Computed values

crystal	space group	case	theory	remark	Fermi contact term of the ¹¹⁹Sn hyperfine interaction [MHz]	anisotropic part (A∥ − a)/2 of the ¹¹⁹Sn hyperfine interaction [MHz]
rutile stannic oxide	#136	substitutional Fe impurity at the Sn site, charge -1, spin 5/2, about D2h symmetry, nucleus: Sn with 6 O at 2.05 to 2.07 Å, 4.76 Å from the atom with the most spin, mean of 4 alike	DD-PBE0 on HSE06 geometries	the isotropic part lacks core polarization	0.61	-0.25